First-principles data

Compound; Space group; Case; Method; Remark; Quadrupole coupling eQVzz/h of ²⁵Mg [MHz]; Net spin on the atom (in its Voronoi cell) [electrons]
MgO; Fm-3m; Al on Mg's site next to interstitial H, charge +1, spin 1/2, about Cs symmetry, nucleus: Mg with 1 H at 1.91 Å and 6 O at 2.08 to 2.18 Å, 1.91 Å from the atom with the most spin; PBEsol on HSE06 geometries; this charge is never the stable one; -0.77; -0.001